| crystal | space group | case | method | result |
|---|---|---|---|---|
| Ti<sub>3</sub>HfSi<sub>2</sub>C<sub>6</sub> | #156 | under biaxial strain of +0.75% in the (0001) plane | DFT-LDA | ΔE vs. the undeformed cell 1.352 meV atom⁻¹; average in-plane normal stress (+ tensile, − compressive) 2.454 GPa |
| Ca3N2 | P-3m1 | -2.4% biaxial strain in the (10-10) plane | r2SCAN+D3(BJ)-ATM | ΔE vs. the undeformed cell 3.411 meV atom⁻¹; average in-plane normal stress (+ tensile, − compressive) -1.313 GPa |
| rock-salt zinc monoxide | #225 | uniaxial [111] strain of -1.5%, laterally clamped | DFT (PBEsol) | ΔE vs. the undeformed cell 2.245 meV atom⁻¹; uniaxial stress σ (positive in tension) -4.570 GPa |
| Al4AsSb3 | P-4m2 | +2% uniaxial strain along [100] | r2SCAN meta-GGA | ΔE vs. the undeformed cell 3.073 meV atom⁻¹; uniaxial stress σ (positive in tension) 1.756 GPa |
| Pt2Cu5Ni | I4/mmm | +2% biaxial strain in the (100) plane | BEEF-vdW | ΔE vs. the undeformed cell 7.563 meV atom⁻¹; average in-plane normal stress (+ tensile, − compressive) 4.768 GPa |
| calcium magnesium nitride (CaMg<sub>2</sub>N<sub>2</sub>) | #164 | -2.25% strain applied along the [0001] axis | CHGNet 0.3.0 (machine-learned potential) | ΔE vs. the undeformed cell 1.966 meV atom⁻¹; uniaxial stress σ (positive in tension) -1.856 GPa |
| TiSiC2 | P-4m2 | -1.5% uniaxial strain along [110], other dimensions held | r2SCAN meta-GGA | ΔE vs. the undeformed cell 2.133 meV atom⁻¹; uniaxial stress σ (positive in tension) -3.725 GPa |
| Sr<sub>3</sub>Bi<sub>2</sub>Se<sub>6</sub> (strontium bismuth selenide) | #166 | -1.5% strain applied along the [1-100] axis | r2SCAN+D3(BJ)-ATM | ΔE vs. the undeformed cell 1.302 meV atom⁻¹; uniaxial stress σ (positive in tension) -0.925 GPa |